compound, symmetry, method, result
CaGa2Ge2, "P-3m1, no. 164", DFT-r2SCAN, resistivity times mean free path along worst axis 70.2 ×10⁻¹⁶ Ω m²
Ta5Nb2Co6, R-3m, DFT-r2SCAN, resistivity times mean free path along worst axis 21.8 ×10⁻¹⁶ Ω m²
Y3RuAg2, "P4/mmm, no. 123", DFT-r2SCAN, resistivity times mean free path along worst axis 14.5 ×10⁻¹⁶ Ω m²
Sr6P2NS, "P21/c, no. 14", r2SCAN+rVV10, resistivity times mean free path along worst axis 299 ×10⁻¹⁶ Ω m²; spin polarisation of current 34 %
Sc6RuP2, "P-62m, no. 189", DFT-r2SCAN, resistivity times mean free path along worst axis 35.7 ×10⁻¹⁶ Ω m²; spin polarisation of current 14 %
Mg4PtSi2, "R-3m, no. 166", DFT-r2SCAN, resistivity times mean free path along worst axis 19.8 ×10⁻¹⁶ Ω m²
NbIr2Pt, P4/mmm, DFT-r2SCAN, resistivity times mean free path along worst axis 11.3 ×10⁻¹⁶ Ω m²
ordered Rh2As0.5P0.5, "R-3m, no. 166", DFT-r2SCAN, resistivity times mean free path along worst axis 11.7 ×10⁻¹⁶ Ω m²